DFT results

oxygen chemisorbed on a one-atom-thick titanium overlayer on platinum on the (111) face of palladium at +3 percent strain
functional: RPA (VASP, free layers: 2, k points: 12, layers: 4)
oxygen adsorption energy (θ = 1/4 ML): -6.26 eV

sample 15 of the Si/amorphous Ti0.50Si0.50 junction with Si replaced by Sn at site 7 of the film (neighbour shell of 7 Ti and 1 Si)
functional: DFT-r2SCAN
dopant-induced volume change: 3.16 Å3
energy retained once the dopant has been removed: 0.0060 eV
unsigned residual change in volume following dopant removal: 0.73 Å3

Σ13(510) boundary in copper decorated with carbon at interstitial void 3
functional: r²SCAN (CP2K, on a learned potential's structure, mesh ang: 28, transmission mesh ang: 130)
specific resistance: 0.408 fΩ m²

arsenic impurity occupying germanium site 6 in plane 4, surrounded by 2 Ge and 2 Si, at an amorphous Ti0.50(Si,Ge)0.50 contact on Si0.5Ge0.5 (wide sample 6)
functional: DFT-r2SCAN
dopant-induced volume change: 2.79 Å3
energy retained once the dopant has been removed: 0.00068 eV
unsigned residual change in volume following dopant removal: 0.26 Å3

Li migrating along O-Si⁴⁺-O in a-SiO2 (model D, around site 18, Si-O-Si angles 116° and 148°)
functional: DFT-HSE06
formation energy E_f relative to the atom in bulk crystalline Si: -0.28 eV

a (11-22) grain boundary in Ru with O in hole 1 and its roomy atom taken out and its tight atom taken out
functional: DFT-r2SCAN
segregation energy per point defect: -1.29 eV
excess volume per unit area: 1.15 angstrom

a Σ3(112) grain boundary in Mo with C in hole 2, in a 3-fold cell
functional: r²SCAN (VASP, on a learned potential's structure, cutoff ev: 450, mesh ang: 32, semicore: True)
segregation energy per point defect: -1.53 eV
interfacial energy of the grain boundary: 0.0300 J m-2

P dopant occupying the Ge position at site 3, next to 5 Ti and 2 Ge, within amorphous Ti0.50(Si,Ge)0.50 in contact with Si0.5Ge0.5 (sample 3)
functional: HSE06 (our DFT code, unrelaxed, k points: 2)
segregation energy relative to the bulk: -1.57 eV
electron injection barrier shift: 0.012 eV

As for Si in the film (site 22, with 5 Ti and 2 Si as neighbours) at a contact of amorphous Ti0.50Si0.50 on Si, wide sample 6
functional: HSE06 + spin-orbit coupling
segregation energy relative to the bulk: -0.8 eV
electron injection barrier shift: -0.004 eV

Ar jump along Si(0)–Si(III)–O at the thick SiO2/Si(001) interface (structure F, entry 7, with a Si–Si distance of 2.35 Å and a Si–O–Si angle of 131°)
functional: HSE06 (VASP, on relaxed structures)
formation energy E_f relative to the atom in bulk crystalline Si: -5.88 eV

a Σ27(115) grain boundary in Ir with B in hole 1 and S for its roomy atom and Si for its tight atom
functional: LDA (VASP, on a learned potential's structure, mesh ang: 32)
segregation energy per point defect: -1.57 eV
interfacial energy of the grain boundary: -0.1 J m-2

a Σ19(331) grain boundary in Rh with O in hole 1
functional: r²SCAN (VASP, on a learned potential's structure, grain ang: 15, mesh ang: 32, relaxed ang: 10)
segregation energy per point defect: -1.56 eV

oxygen left on a one-atom-thick rhodium overlayer on the (111) face of iridium by an exposure of 720 L to O2 at 600 K
functional: kinetic Monte Carlo on r²SCAN (VASP, hop ceiling: 3)
O_ads coverage: 0.56 ML

Σ3 (110) twist grain boundary in Mo with O at interstitial site 1
functional: r²SCAN (our DFT code, on a learned potential's structure, coarse mesh)
segregation energy per point defect: -1.47 eV

the insertion of CF2 into H3Si-SiH3
functional: CCSD(T) at the basis limit
insertion TS energy relative to isolated reactants: 59.85 kJ mol⁻¹
overall reaction energy: -191.73 kJ mol⁻¹
singlet–triplet splitting of the attacking species: 242.27 kJ mol⁻¹

oxygen left on a one-atom-thick palladium overlayer on the (111) face of platinum by an exposure of 3 L to O2 at 350 K
functional: the mean of r²SCAN and BEEF-vdW
remark: a saddle wasn't confirmed
differential adsorption energy ΔE_diff of the last O adatoms: -1.26 eV
mean adsorption energy of oxygen: -1.25 eV

oxygen diffusion along the O–Si⁴⁺–O pathway around site 1 in a-SiO2 model C (∠Si–O–Si = 109°, 131°)
functional: HSE06 (VASP, on relaxed structures, arrangements: 3, cutoff ev: 650, fock grid: Normal, force limit: 0.015)
migration barrier: 2.09 eV

P hopping along Si¹⁺-Si¹⁺-O at a Si(110)/SiO2 interface, model C (entry 42: Si-Si 2.33 Å, Si-O-Si 140°)
functional: DFT-HSE06
migration barrier: 3.31 eV

sample 6 of the Si/amorphous Ti0.50Si0.50 junction with Si replaced by P at site 13 of the film (neighbour shell of 6 Ti and 2 Si)
functional: HSE06 + spin-orbit coupling
segregation energy relative to the bulk: -0.98 eV
electron injection barrier shift: -0.022 eV

a Σ5(210) grain boundary in Mo with S in hole 2
functional: PET-MAD (a learned potential)
segregation energy per point defect: -2.39 eV
interfacial energy of the grain boundary: 0.23 J m-2
excess volume per unit area: 0.607 angstrom

substitutional B on Si site 4 (3 Ti, 2 Ge and 2 Si neighbors) in the amorphous Ti0.50(Si,Ge)0.50 contact layer on Si0.5Ge0.5 (sample 4)
functional: r²SCAN (VASP, relaxed)
segregation energy relative to the bulk: -0.52 eV
electron injection barrier shift: -0.067 eV
dopant-induced volume change: -2.55 Å3

atom of arsenic moving along Se–O–Si⁴⁺ at the interface between Si(110) and SiO2 (model A, selenium occupying a Si³⁺ position, crossing bridge 6 with a Si–O–Si bond angle of 131 degrees)
functional: DFT-HSE06
formation energy E_f relative to the atom in bulk crystalline Si: 0.85 eV
reaction energy of the hop: -1.22 eV
migration barrier: 0 eV

Ru (11-24) grain boundary with substitutional C at the tight site
functional: r²SCAN (our DFT code, on a learned potential's structure)
specific resistance: 0.694 fΩ m²

oxygen on Rh(111) at -2% strain, after 10 L of O2 at 450 K
functional: BEEF-vdW (VASP)
differential adsorption energy ΔE_diff of the last O adatoms: -1.11 eV
mean adsorption energy of oxygen: -1.60 eV